Calculated properties

Within r2SCAN+rVV10, planar-constrained hexagonal h-AlN with 16.7% of the cations replaced by Mg and 8.33% by Ta (clamped to the wurtzite phase's (0001) plane at -1% biaxial strain, one quasi-random Al36Mg8Ta4N48 cell) is found to have an average volume per cation of 19.24 Å³, a c-to-a ratio of 1.424 and an average in-plane normal stress, (σ<sub>1</sub> + σ<sub>2</sub>)/2, tension positive of -37.3 GPa.

Within r2SCAN+rVV10, the nonpolar orthorhombic Pbcn polymorph of Hf<sub>0.5</sub>Zr<sub>0.5</sub>O<sub>2</sub> at cation fractions of 6.25% Gd and 6.25% Ta (stress-free, one quasi-random Hf14Zr14Gd2Ta2O64 cell) is found to have an average volume per cation of 36.73 Å³.

calcium-doped ZrO<sub>2</sub>, antipolar orthorhombic phase (Pbca), 9.38% of cation sites doped, 4.69% of oxygen sites vacant as compensation (stress-free, one quasi-random Zr29Ca3O61 cell) was studied in r2SCAN+rVV10, where its average volume per cation equals 34.14 Å³.

layered hexagonal (held flat) GaN with Y on 41.7% of the cation sites (stress-free, one quasi-random Ga28Y20N48 cell) was studied in r2SCAN+rVV10, where its average volume per cation equals 27.20 Å³ and its c-to-a ratio equals 1.326.

HfO<sub>2</sub> in the antipolar Pbca structure, dual-substituted on the cation sublattice with 6.25% Gd and 6.25% Nb (stress-free, one quasi-random Hf28Gd2Nb2O64 cell) was studied in r2SCAN+rVV10, where its average volume per cation equals 33.18 Å³.

(Zn, Hf)-codoped GaN in the rocksalt structure (16.7% and 16.7% of cation sites, respectively) (stress-free, one quasi-random Ga32Zn8Hf8N48 cell) was studied in r2SCAN+rVV10, where its average volume per cation equals 19.92 Å³.

Within r2SCAN+rVV10, non-polar orthorhombic (Pbcn) HfO2 with Ce on 6.25% of the cation sites, with the dopants filling adjacent cation planes in turn, normal to the polar phase's c axis (stress-free, Hf30Ce2O64 cell) is found to have an average volume per cation of 36.76 Å³.

AlN (wurtzite), Li content 12.5% and P content 12.5% of cation sites (stress-free, one quasi-random Al36Li6P6N48 cell) was studied in r2SCAN+rVV10, where its average volume per cation equals 20.48 Å³, its c-to-a ratio equals 1.598 and its mean u parameter equals 0.3874.

Within r2SCAN+rVV10, AlN (wurtzite), Mg content 16.7% and Si content 16.7% of cation sites ((0001) film at +1% biaxial strain, one quasi-random Al32Mg8Si8N48 cell) is found to have an average volume per cation of 21.24 Å³, a c-to-a ratio of 1.573, a mean u parameter of 0.3848 and an average in-plane normal stress, (σ<sub>1</sub> + σ<sub>2</sub>)/2, tension positive of 4.2 GPa.

Within r2SCAN+rVV10, polar orthorhombic (Pca21) Hf0.5Zr0.5O2 with La on 6.25% of the cation sites and compensating vacancies on 1.56% of the O sites ((001) film at -3% biaxial strain, one quasi-random Hf15Zr15La2O63 cell, uniform polarization reversal with oxygen crossing the cation planes, through Pbcm) is found to have a volume per cation site at the transition state of 32.75 Å³ and a computed bandgap energy (at the transition state) of 3.9 eV.

Within r2SCAN+rVV10, Gd-doped polar orthorhombic HfO<sub>2</sub> (Pca2₁) with Gd on 12.5% of cation sites and charge-compensating vacancies on 3.12% of O sites (stress-free, one quasi-random Hf28Gd4O62 cell, uniform polarization reversal with the polar and spacer layers swapping roles) (remark: 4f levels left out) is found to have a volume per cation site at the transition state of 34.12 Å³ and a computed bandgap energy (at the transition state) of 4.3 eV.

Within r2SCAN+rVV10, w-AlN:B with B at 4.17% of cation sites (stress-free, one quasi-random Al46B2N48 cell) is found to have an average volume per cation of 20.32 Å³, a c-to-a ratio of 1.603 and a mean u parameter of 0.3814.

polar orthorhombic HfO<sub>2</sub> (space group Pca2₁) ((101) film at -2% biaxial strain, lowest unconstrained path found for polarization reversal in 32 formula units) was studied in r2SCAN+rVV10 (remark: the saddle is unconfirmed), where its volume per cation site at the transition state equals 33.84 Å³ and its computed bandgap energy (at the transition state) equals 5.2 eV.

Within r2SCAN+rVV10, w-GaN:Lu with Lu at 8.33% of cation sites ((0001) film at 0% biaxial strain, one quasi-random Ga44Lu4N48 cell, lowest unconstrained path found for polarization reversal in 48 formula units) is found to have a volume per cation site at the transition state of 23.82 Å³, a c/a (TS) of 1.646 and a computed bandgap energy (at the transition state) of 2.2 eV.

Within r2SCAN+rVV10, polar orthorhombic Hf<sub>0.5</sub>Zr<sub>0.5</sub>O<sub>2</sub> (space group Pca2₁) (clamped to the polar phase's (111) plane at 0% biaxial strain, in its own lowest orientation, one quasi-random Hf16Zr16O64 cell) is found to have an average volume per cation of 33.50 Å³ and an average in-plane normal stress, (σ<sub>1</sub> + σ<sub>2</sub>)/2, tension positive of 0.0 GPa.

w-BeO:Mg with Mg at 25% of cation sites (stress-free, one quasi-random Be36Mg12O48 cell) was studied in r2SCAN+rVV10, where its average volume per cation equals 15.77 Å³, its c-to-a ratio equals 1.584 and its mean u parameter equals 0.3846.